Computed values

w-AlN, pair made of Al-site Be and interstitial H, charge 0, C3v symmetry, local vibrational mode: the only one, mainly a stretch of N-H; r²SCAN; anharmonic fundamental wavenumber without mode coupling 3411 cm⁻¹; anharmonic first-overtone frequency 6704 cm⁻¹; ν_anh(0→1) with D replacing H 2506 cm⁻¹; anharmonic isotopic frequency ratio ν_H/ν_D 1.361; relative anharmonic shift from the harmonic wavenumber -3.5 %
tetragonal SrTiO3 (space group I4/mcm), vacancy of Ti next to interstitial H, charge -3, C1 but nearly Cs symmetry, local vibrational mode: the only one, mainly a stretch of O-H; r²SCAN (remark: the perfect host has unstable modes in r2SCAN); anharmonic fundamental wavenumber without mode coupling 3430 cm⁻¹; anharmonic first-overtone frequency 6671 cm⁻¹; ν_anh(0→1) with D replacing H 2534 cm⁻¹; anharmonic isotopic frequency ratio ν_H/ν_D 1.354; relative anharmonic shift from the harmonic wavenumber -5.0 %
bixbyite Y2O3, pair made of Y-site Ca and interstitial H, charge 0, C1 symmetry, local vibrational mode: the highest of 3, mainly a stretch of O-H; r²SCAN (remark: the neighbours' giving way would lower it by roughly 3%); anharmonic fundamental wavenumber without mode coupling 3212 cm⁻¹; anharmonic first-overtone frequency 6198 cm⁻¹; ν_anh(0→1) with D replacing H 2383 cm⁻¹; anharmonic isotopic frequency ratio ν_H/ν_D 1.348; relative anharmonic shift from the harmonic wavenumber -6.3 %
HfO2 (space group Pca21), Y on Hf's site next to interstitial H, charge 0, C1 symmetry, local vibrational mode: the highest of 2, mainly a stretch of O-H; r²SCAN; anharmonic fundamental wavenumber without mode coupling 3405 cm⁻¹; anharmonic first-overtone frequency 6617 cm⁻¹; ν_anh(0→1) with D replacing H 2512 cm⁻¹; anharmonic isotopic frequency ratio ν_H/ν_D 1.355; relative anharmonic shift from the harmonic wavenumber -5.1 %
2H-WSe2, pair made of Se-site Cl and interstitial H, 2H polytype, at the measured lattice, charge 0, Cs symmetry, local vibrational mode: the highest of 3, mainly a stretch of W-H; r²SCAN; anharmonic fundamental wavenumber without mode coupling 2294 cm⁻¹; anharmonic first-overtone frequency 4508 cm⁻¹; ν_anh(0→1) with D replacing H 1643 cm⁻¹; anharmonic isotopic frequency ratio ν_H/ν_D 1.396; relative anharmonic shift from the harmonic wavenumber -3.2 %